Simulation summary

| Crystal | Symmetry | Case | Functional | Remark | Result |
|---|---|---|---|---|---|
| one Hf atom on suspended single-layer 1H-TaS2 with one O substituting for S on the upper side | - | at the top of the penetration barrier | rev-vdW-DF2 | - | out-of-plane position relative to the sheet centre plane -1.15 Å; q_Bader(Hf) 1.93 e; Hirshfeld spin population of Hf, N↑ − N↓ 0.00 μB; net magnetic moment (spin) 0.0 μB; d_min(Hf–O) 2.00 Å; d_min(Hf–S) 2.29 Å |
| reaction Al(N(CH3)2)2(iPr-amd)* → Al(N(CH3)2)2* + iPr-amd* on Al/Cu-terminated η2-CuAl(001) (axes b < c < a) | - | iPr-amd: N,N'-diisopropylacetamidinate | harmonic transition-state theory on rev-vdW-DF2 | this method missed its lab check on barriers; DFT didn't follow the whole path | log10 of the forward rate constant in s⁻¹ at 200 °C -1.3; log10 of the forward rate constant in s⁻¹ at 300 °C 1.0; log10 of the forward rate constant in s⁻¹ at 400 °C 2.6; log10 of the site-normalized backward rate constant in s⁻¹ at unit coverages, 300 °C -5.6; log10 of the reactive sticking coefficient at 300 °C -0.1 |
| Ag diffusion along the fcc-Cu (001) Σ5 twist grain boundary | - | - | RPBE | the same calculation in r2SCAN missed its lab check | energy of the segregated solute minus that at its most stable site in bulk Cu -0.44 eV |
| hydrolysis of the Ga–As bond in the GaAs cluster model Ga(OH)2(H2O)-AsH2 by H2O in aqueous solution | - | 4 extra explicit H2O, pure water, hydrolysis reaction | PBE0-D3(BJ)/SMD//B3LYP-D4 | this method missed its lab check; includes the metal's uptake of water; the metal may hold too few waters | free energy ΔG of the uncleaved intermediate (no group other than water added to the metal) measured from the separate reactants at 25 °C 20.6 kJ mol⁻¹ |
| gallium zinc oxide (amorphous, 1 Ga per 5 Zn) | - | H atom (neighbours Zn at 1.62 Å (which has 3 O), Zn at 1.71 Å (3 O); nearest O at 2.53 and 2.73 Å) at interstitial H (charge -1; as H on metal; nearest metals Zn at 1.6 Å, Zn at 1.7 Å, Zn at 2.5 Å, Zn at 3.0 Å and Ga at 3.0 Å) | DFT (r2SCAN) | such values missed their lab check, which had only other elements; a learned potential made the glass; usually not the lowest form at this charge; includes a lasting rearrangement of the glass | C_Q (e²qQ/h) of ²H 0.060 MHz; electric-field-gradient (EFG) asymmetry η 0.52 |
| rutile SnO2 | P42/mnm | Cu on Sn's site, charge -1, 2 unpaired electrons, no free-carrier scattering, 1e20 defects/cm³ | PBEsol (partly with r2SCAN force constants) + T-matrix and Boltzmann transport | the same calculation in r2SCAN missed its lab check on dopants that give free carriers; the defect's scattering is probably a little low; leaves out scattering by the defect's spin or reorientation | average inverse relaxation time for phonon-defect scattering at 1.5 THz (force-constant change ΔK only) 0.47 ns⁻¹; average inverse relaxation time for phonon-defect scattering at 2 THz (force-constant change ΔK only) 1.7 ns⁻¹; average inverse relaxation time for phonon-defect scattering at 3 THz (force-constant change ΔK only) 34 ns⁻¹; average inverse relaxation time for phonon-defect scattering at 4 THz (force-constant change ΔK only) 53 ns⁻¹; average inverse relaxation time for phonon-defect scattering at 6 THz (force-constant change ΔK only) 66 ns⁻¹; average inverse relaxation time for phonon-defect scattering at 8 THz (force-constant change ΔK only) 64 ns⁻¹ |
| WSSe/WSSe bilayer whose lower layer has its Se side up and upper layer its Se side down (S-W-Se then Se-W-S from the bottom), sliding from AbA BcB to AbA CaC | - | +4% in-plane biaxial strain, sites labeled bottom to top, uppercase for anions and lowercase for cations | rev-vdW-DF2 | the same calculation in r2SCAN+rVV10 missed its lab check; sensitive to the choice of valence shells | shear DW width (FK model) 3.68 nm |
| bixbyite indium sesquioxide | - | Ga-on-In substitution, lowest-energy structure taken separately for each charge | hybrid DFT (HSE06) | not checked against measurements | hydrostatic strain-induced shift in formation energy for charge state q = 0 at ΔV/V = -1.5% -137 meV; hydrostatic strain-induced shift in formation energy for charge state q = 0 at ΔV/V = +1.5% 130 meV; ΔE_f at -2% biaxial strain in the (001) plane, lowest-energy defect orientation, q = 0 -185 meV; ΔE_f at +2% biaxial strain in the (001) plane, lowest-energy defect orientation, q = 0 177 meV; E_form(ε = -1%) − E_form(ε = 0), uniaxial σ ∥ [110], q = 0, lowest-energy orientation -41 meV; E_form(ε = +1%) − E_form(ε = 0), uniaxial σ ∥ [110], q = 0, lowest-energy orientation 21 meV |
| third intermediate in the aqueous cleavage of the Ge-N bond of GeF3-NHGe(OH)3 (a cluster model of the oxidised surface of a nitride of Ge) by H3PO4 | - | 3 further explicit waters, etchant at 1 mol/L, associative path; at this point: adduct | B3LYP-D4/C-PCM | - | Ge–N distance to the leaving group 2.019 Å |
| the aqueous oxidation of the Si-H bond of SiH(GeH3)2-H (a cluster model of SiGe) by H2O2 | - | 3 further explicit waters, etchant at 1 mol/L, an alternative to the lowest path found, one-step oxidation | LC-ωPBE-D3(BJ)/SMD//B3LYP-D4 | this method missed its lab check | Δ‡G at 25 °C (greatest increase from the reactants or any preceding local minimum) 165.9 kJ mol⁻¹ |
| gallium zinc oxide (amorphous, 1 Ga per 1 Zn) | - | Ga atom (bonded to 4 O; 3.76 Å from the defect) at interstitial H (charge -1; as a hydroxyl; nearest metals Zn at 2.5 Å, Ga at 2.6 Å, Ga at 2.6 Å, Zn at 2.7 Å and Zn at 2.9 Å) | DFT (r2SCAN) | such values missed their lab check; a learned potential made the glass; metals trap two of the electrons | NQCC C_Q for Ga-71 -16.0 MHz; electric-field-gradient (EFG) asymmetry η 0.84 |
| gallium zinc oxide (amorphous, 5 Ga per 1 Zn) | - | O atom (bonded to 2 Ga and 1 Zn at 1.81 to 1.98 Å), melt-quench model no. 6, without defects | r2SCAN with semicore states | such values missed their lab check; a learned potential made the glass | C_Q (e²qQ/h) of ¹⁷O 4.76 MHz |
| alpha-aluminium oxide | - | C-on-O substitution next to a F-on-O substitution, charge 0, spin 1/2, about C1 symmetry, nucleus: O with 4 Al at 1.82 to 1.98 Å, 2.78 Å from the atom with the most spin | r2SCAN on HSE06 geometries | in a test radical the isotropic part was over 25% off the all-electron value | isotropic part of the ¹⁷O hyperfine tensor -26.4 MHz; anisotropic ¹⁷O hyperfine coupling constant b (A∥ = a + 2b) -5.58 MHz |
| Pca2₁ HfO2 with 12.5% Y on cation sites, compensated by vacancies on 3.12% of O sites | - | (111)-oriented film at 0% epitaxial strain, biaxial, one Hf28Y4O62 special quasirandom structure, uniform switching through the Pbcm phase, oxygen ions passing through the cation planes | r2SCAN+rVV10 | - | mean anion shift relative to the cation sublattice 0.762 Å; effective charge of an anion over its travel -2.02 e |
| platinum dialuminide | Fm-3m, #225 | unsupported (100) film with a thickness of 0.49 nm, made, 3 atomic planes thick, aluminum outermost on each side | RPBE on rescaled r2SCAN geometries | not checked against measurements | energy per atom relative to the bulk crystal at 0 K (excess atoms referenced to Al metal) 0.561 eV per atom; nominal-area surface energy γ (0 K, excess atoms at the chemical potential of bulk Al metal) 1.26 J m-2 |
| 0.25 ML O(fcc)/Ir(111)-(2×2) | - | Cl atom (bonded to In) of intact adsorbed InCl3, at a coverage of 0.98/nm² | PBEsol ΔSCF on r2SCAN+rVV10 geometries | not checked against measurements; partly dissociated, with a bond stretched by over 18% | Cl 2p3/2 BE shift (after adding the work function of the surface without adsorbates, reference: Cl attached to In in InCl3 vapor) -2.42 eV |
| substitutional antimony on an ruthenium site in a-Ru50Ti50 | - | averaged over sites | DFT (r2SCAN) | not checked against measurements; a learned potential made the glass; sites were chosen for an easy hop of the host's atom | solute–vacancy binding energy for an adjacent Ru vacancy (positive = attraction) 0.42 eV |
| clean (100) surface of MgO | - | surface Mg atom (bonded to 5 O, and to N of the adsorbate; 0.1 Å above the adsorbate-free surface's top heavy atom; Mg-O 2.03 to 2.31 Å, Mg-adsorbate N 2.45 Å) beside intact adsorbed W(NtBu)2(NMe2)2, at a coverage of 0.57/nm² | r2SCAN on r2SCAN+rVV10 geometries | - | Bader atomic charge q(Mg) in the electronic ground state 1.68 e; q_Bader(Mg) with the core hole (hole charge included) 2.25 e |
| Ti2N | P42/mnm | dissolved Zr, rich limits set by the pure elements or spontaneous vacancies, ignoring other compounds | RPBE on r2SCAN geometries | the same calculation in r2SCAN missed its lab check | equilibrium activation energy Q for diffusion via Ti vacancies in the Ti-rich limit, measured from its lowest-energy site 5.56 eV; N-rich equilibrium activation enthalpy of diffusion via V_Ti, with its most stable site as the zero of energy 3.79 eV |
| decomposition of surface-bound (CH3)3CNH2 to surface-bound CH3C(CH2)(CH3)NH2 and H on Ru(0001) with 7.9 coadsorbed NH per nm² | - | A = 1.02 nm² | optB88-vdW//rev-vdW-DF2 | the same calculation in rev-vdW-DF2 missed its lab check on clean surfaces' barriers; the layer rearranges into a higher form than its reference, and a lower one may exist | activation energy (E_a) relative to the adsorbed reactant state 0.94 eV |
| Al on In's site near the interface of amorphous Al2O3 on amorphous In3GaZn2O8 | - | 0.1 Å into the amorphous Al2O3 from interface 1, at a site bonded to 5 O | hybrid DFT (HSE06) | one site in one model; a metastable level; the glass itself may hold the carrier; involves a charge at which the stack's own anions bond to each other; this method missed its lab check; includes rebonding | configuration coordinate displacement ΔQ for the +2/+1 transition 8.8 amu^½ Å |
| excess Ni atom in non-crystalline La2Si2O7 | - | charge 0 e, most stable site in each amorphous cell, cell-averaged | DFT (r2SCAN) | not checked against measurements; a learned potential made the glass | insertion energy relative to bulk Ni 1.65 eV; solution energy relative to an isolated Ni atom -2.94 eV |
| substitutional In on one Sc site 2.6 Å below the Sc-terminated ScSi(010) surface | - | c < a < b setting | rev-vdW-DF2 | this method missed its lab check on pure metals; run without spin, though it may be magnetic | E_form(In_Sc) with respect to InH3(g) − 3/2 H2(g) and solid Sc 0.73 eV; segregation energy relative to the equivalent site 4.8 Å below the surface (negative if this site is favored) 0.01 eV |
| silicon-rich hydrogenated amorphous silicon nitride (SiN:H) with 13% H (modelled as Si52N56H16) | - | reaction Si-H + NH3 → Si-NH2 + H2 of one molecule with one Si-H bond, at one 1.49 Å bond picked as typical, with the attacked Si bonded to 1 H, 2 N and 1 Si, and the leaving H to 1 Si, at the transition state | r2SCAN+rVV10 | the glass is a bond-switching model; a higher saddle may lie on the way | Bader atomic charge Q of the attacked silicon centre 2.45 e; partial charge (Bader) on the leaving H -0.54 e; q_Bader(N of the molecule) -1.47 e; Bader charge of the transferred hydrogen 0.48 e |